## 4H-ZnS, input structure: variant 2 in space group P63mc
WC results
ΔE relative to P63mc (form 1): -0.95 meV per atom

## 4H-SiC, input structure: variant 2 in space group P63mc
PET-MAD-S 1.6 (machine-learned potential) results
ΔE relative to P63mc (form 1): 1.83 meV per atom